formula	space group	functional	result	experiment
NaBaB5O9	P21/c	r²SCAN shifted to the HSE06 gap	long-wavelength refractive index 1.58; electronic dielectric constant 2.51; RI at 589 nm 1.60; birefringence Δn at long wavelengths 0.037; birefringence Δn at 589 nm 0.038; Abbe number (ν_d) 76	-
manganese(II) metavanadate (MnV2O6)	P-31m	r²SCAN+U shifted to the HSE06 gap	long-wavelength refractive index 3.16; electronic dielectric constant 10.0; RI at 589 nm 4.49; birefringence Δn at long wavelengths 0.180; birefringence Δn at 589 nm 0.061; direct absorption onset at α = 1 μm⁻¹ 1.69 eV	-
Cs3 F6 Ir1	C2/m	r²SCAN shifted to the HSE06 gap	long-wavelength refractive index 1.56; electronic dielectric constant 2.43; RI at 589 nm 1.57; birefringence Δn at long wavelengths 0.004; birefringence Δn at 589 nm 0.004; Abbe number (ν_d) 71	-
H2 Pr2 S1 Se1	P-3m1	r²SCAN shifted to the HSE06 gap	long-wavelength refractive index 2.65; electronic dielectric constant 7.01; RI at 589 nm 2.83; birefringence Δn at long wavelengths 0.097; birefringence Δn at 589 nm 0.143; Abbe number (ν_d) 11	-
RbGaPaBr6	P-31c	r²SCAN+rVV10 shifted to the HSE06 gap	long-wavelength refractive index 1.76; electronic dielectric constant 3.09; RI at 589 nm 1.79; birefringence Δn at long wavelengths 0.050; birefringence Δn at 589 nm 0.057; Abbe number (ν_d) 32	-
Li1 O8 Pa2 Ta1	Cmmm	r²SCAN shifted to the HSE06 gap	long-wavelength refractive index 2.08; electronic dielectric constant 4.33; RI at 589 nm 2.13; birefringence Δn at long wavelengths 0.182; birefringence Δn at 589 nm 0.195; Abbe number (ν_d) 29	-
Br2 I2 K2 Mn1	C2/m	r²SCAN+U+rVV10 shifted to the HSE06 gap	long-wavelength refractive index 1.84; electronic dielectric constant 3.40; RI at 589 nm 1.89; birefringence Δn at long wavelengths 0.038; birefringence Δn at 589 nm 0.047; Abbe number (ν_d) 25	-
Au1 Cr1 S2	R3m	r²SCAN shifted to the HSE06 gap	long-wavelength refractive index 3.24; electronic dielectric constant 10.5; RI at 589 nm 3.99; birefringence Δn at long wavelengths 0.333; birefringence Δn at 589 nm 0.638; direct absorption onset at α = 1 μm⁻¹ 2.25 eV	-
AgNbBr6	R-3	r²SCAN+rVV10 shifted to the HSE06 gap	long-wavelength refractive index 2.67; electronic dielectric constant 7.13; RI at 589 nm 3.73; birefringence Δn at long wavelengths 0.094; birefringence Δn at 589 nm 0.855; direct absorption onset at α = 1 μm⁻¹ 1.90 eV	-
Cu2V2O7	C2/c	r²SCAN shifted to the HSE06 gap	long-wavelength refractive index 2.34; electronic dielectric constant 5.48; RI at 589 nm 2.50; birefringence Δn at long wavelengths 0.420; birefringence Δn at 589 nm 0.556; Abbe number (ν_d) 9.3	refractive index = 2.055 (β, at 589 nm)
Co1 Mg2 Np1 O6	R3	r²SCAN+U shifted to the HSE06 gap	long-wavelength refractive index 2.14; electronic dielectric constant 4.59; RI at 589 nm 2.24; birefringence Δn at long wavelengths 0.010; birefringence Δn at 589 nm 0.016; Abbe number (ν_d) 15	-
Bi2 Hf1 Mg1 O6	P21/c	r²SCAN shifted to the HSE06 gap + spin-orbit coupling	long-wavelength refractive index 2.40; electronic dielectric constant 5.76; RI at 589 nm 2.52; birefringence Δn at long wavelengths 0.071; birefringence Δn at 589 nm 0.080; Abbe number (ν_d) 15	-